Simulation summary

NbS₆Te₂W₃ in Imm2
functional: HSE06+D3(BJ)
atomic volume: 18.6 Å^3/atom

MoS₆SnV in P3m1, at 4 GPa
functional: WC
magnetic moment: 0.11 μ_B/atom

Fe₃SnY₃ in Cmcm
functional: MACE-MPA-0 (machine-learned potential)
compression modulus: 71 GPa

AgCa₂LiP₂ in P6̄m2
functional: GGA-PBEsol
atomic volume: 19.6 Å^3/atom

BiNiO₄ in I4₁md
functional: HSE06
largest single-site spin moment (m_max): 1.088 μB

Mg₂O₆PSb in Cmcm
functional: r²SCAN
atomic volume: 12.1 Å^3/atom

Au₄B in R3̄m, (0001) plane strained biaxially by -2.4%, remaining dimensions unchanged
functional: r²SCAN
average nearest-neighbor distance: 2.318 Å
shortest B–X distance (X in the first shell): 2.192 Å
longest B–neighbour distance in the first coordination sphere: 2.211 Å

β-GeO₈P₂Sr, -2.4% equibiaxial strain in (001)
functional: SevenNet-l3i5 (machine-learned potential)
E(ε) − E(0): 9.885 meV/atom
half-trace of the in-plane stress tensor (compression negative): -5.334 GPa

AsLa₈P₃Sb₄ in I4/mmm, cell parameters taken from Y₈AsP₃Sb₄
functional: WC
calculated energy gap: 0.00 eV

HI₂La in P6₃/mmc
functional: LDA
calculated energy gap: 2.78 eV

Sm2Cu2In in Cmmm
functional: MACE-MPA-0 (machine-learned potential)
atomic volume: 22.7 Å^3/atom

Ag₂AuSb₄ in C2/m, +0.5% equibiaxial strain in (001)
functional: r²SCAN
longest Au–neighbour distance in the first coordination sphere: 2.925 Å
out-of-plane strain ε⊥ for the (001) orientation: -1.137 %

Br₂H₂Se₂TiZr in R3m, -1.5% equibiaxial strain in (0001)
functional: HSE06+D3
calculated smallest direct gap: 2.190 eV
E(ε) − E(0): 5.488 meV/atom
half-trace of the in-plane stress tensor (compression negative): -3.195 GPa

MgNbPt₂ in P4/mmm
functional: r²SCAN
a: 2.879 Å
c lattice constant: 7.623 Å
mass density: 13.34 g/cc
average nearest-neighbor distance: 2.774 Å

Ca2MoO4 in Cmce, at 8 GPa
functional: GGA-PBEsol
electronic DOS in a window of about ±0.4 eV centered on the Fermi energy: 0.311 states/eV per atom

C₁₈H₁₀Cl₂O₂Te₂ in P2₁/c
functional: r²SCAN+D4
E_f: -0.10 eV per atom

boron monosulfide (BS) in P3̄m1
functional: HSE06+BSE
median photon energy of the optical transitions: 6.899 eV

C₆H₆Cl₂N₂O in P1̄
functional: HSE06+D3
atomic volume: 11.5 Å^3/atom

MoO₈V₂ in Cmm2, -1.5% axial strain in the [100] direction
functional: GGA-PBEsol
electron effective mass m*: 1.05 m₀

Cu3CdHfO6 in R3m
functional: MACE-MPA-0 (machine-learned potential)
remark: without LO-TO splitting
ω_max(Γ): 591 cm⁻¹

CdPb₂S₂Se in Imm2
functional: SOGGA
calculated energy gap: 0.36 eV

Pd₄SbSn in P4mm
functional: GGA-PBEsol
atomic volume: 17.4 Å^3/atom

IKNiO₆ in P312
functional: GGA-PBEsol
remark: doubtful
harmonic mean of the directional hole effective masses: 4.290 m₀

Hf2TiTaO8 in C2/m
functional: PET-OMat-S (machine-learned potential)
compression modulus: 209 GPa